DFT results

intermediate in the aqueous cleavage of the Ti-N bond of Ti(OH)3-NH2 (a cluster model of the oxidised surface of a nitride of Ti) by HF, 3 further explicit waters, etchant at 1 mol/L, a path on which the metal first binds the new group; at this point: with the bond whole and a new group other than water on the metal; ωB97M-V/SMD//B3LYP-D4; Ti-N WBO (bond to leaving group) 0.35; Wiberg index of the Ti–F bond just formed 0.54